Computed values

At the LDA level, the (100) face of B19′ TiNi (8.4 Å film) (remark: doubtful: it includes the strain energy of another functional's geometry) shows a specific surface energy of 2.44 J/m2. At the r²SCAN+rVV10 level, the (010) face of orthorhombic Ti₃CN₂ in Cmcm, #63 (12.7 Å film) shows a specific surface energy of 1.96 J/m2. At the MACE-MPA-0 (machine-learned potential) level, the (100) surface of CaBiS2Cl in C2/m (6.6 Å film) shows a specific surface energy of 0.34 J/m2. According to r²SCAN+rVV10, the (010) face of orthorhombic Co₂IrW in Cmcm, #63 (8.9 Å film) (remark: doubtful: it includes the strain energy of another functional's geometry) has a specific surface energy of 3.64 J/m2. According to PBEsol, the (101̄0) face of rhombohedral GaNiRh₂Sc₄ in R3̄m, #166 (3.9 Å film) has a specific surface energy of 1.63 J/m2. According to MEAM (force field), the (112̄0) face of rhombohedral PdCo₄ in R3̄m, #166 (6.3 Å film) has a specific surface energy of 2.08 J/m2. At the HSE06 level, the (010) face of orthorhombic Ga₂Ti₃Hf in Pmc2₁, #26 (8.3 Å film) (remark: doubtful: it includes the strain energy of another functional's geometry) shows a specific surface energy of 2.28 J/m2. According to r2SCAN, the (001) surface of WTiO4 in P21 (5.1 Å film) has a specific surface energy of 1.50 J/m2. At the MACE-MPA-0 (machine-learned potential) level, the (100) face of tetragonal Ti₂ZrScP₂ in I4mm, #107 (5.5 Å film) shows a specific surface energy of 1.74 J/m2. At the PET-OMAD-S (machine-learned potential) level, the (100) face of tetragonal In₅N₂P₂Sb in I4̄m2, #119 (5.9 Å film) shows a specific surface energy of 0.68 J/m2. According to r²SCAN+D3(BJ)-ATM, the (0001) face of hexagonal Ru₃Ta in P6₃/mmc, #194 (4.3 Å film) has a specific surface energy of 2.65 J/m2. According to PBEsol, the (110) face of orthorhombic AlRu₂LaO₆ in Pmn2₁, #31 (8.9 Å film) has a specific surface energy of 1.23 J/m2. According to r2SCAN, the (001) face of tetragonal VTiGe in I4/mmm, #139 (6.9 Å film) has a specific surface energy of 1.66 J/m2. At the r²SCAN+D3(BJ)-ATM level, the (110) face of tetragonal Ru₂Ti₃ in P4/mmm, #123 (4.3 Å film) (remark: doubtful: it includes the strain energy of another functional's geometry) shows a specific surface energy of 2.57 J/m2. At the r2SCAN level, the (001) face of orthorhombic AuYSi in Pnma, #62 (7.7 Å film) (remark: doubtful: it includes the strain energy of another functional's geometry) shows a specific surface energy of 1.60 J/m2. At the HSE06 level, the (101̄0) face of trigonal Zn₆CuHf₂ in P3̄m1, #164 (9.2 Å film) (remark: doubtful: it includes the strain energy of another functional's geometry) shows a specific surface energy of 1.41 J/m2. According to HSE06, the (010) face of monoclinic Zn₂Cu₄Y₃ in C2/m, #12 (8.5 Å film) (remark: doubtful: it includes the strain energy of another functional's geometry) has a specific surface energy of 1.20 J/m2. According to MACE-MPA-0 (machine-learned potential), the (001) face of monoclinic Sn₂MgNa₆ in C2/m, #12 (9.2 Å film) has a specific surface energy of 0.23 J/m2. At the MACE-MPA-0 (machine-learned potential) level, the (110) face of monoclinic CuMg₃Sr in P2₁/m, #11 (8.1 Å film) shows a specific surface energy of 0.64 J/m2. At the MS-PBEl level, the (010) face of monoclinic RhSbO₄ in P2₁/c, #14 (6.9 Å film) (remark: doubtful: it includes the strain energy of another functional's geometry) shows a specific surface energy of 1.21 J/m2. At the r2SCAN level, the (010) face of orthorhombic Pt₃FeV₂ in Cmmm, #65 (22.6 Å film) (remark: not the ground state; doubtful: the cells may be in different spin or electronic states, so their differences needn't come from the stated change) shows a specific surface energy of 2.48 J/m2. At the MACE-MPA-0 (machine-learned potential) level, the (001) surface of Y4CoPd in C2/c (10.2 Å film) shows a specific surface energy of 0.88 J/m2. According to PBEsol, the (110) face of cubic CrNaCs₂F₆ in Fm3̄m, #225 (9.2 Å film) has a specific surface energy of 0.39 J/m2. According to r2SCAN, the (010) face of monoclinic Al₃GaInSb₅ in Cm, #8 (8.8 Å film) has a specific surface energy of 0.58 J/m2.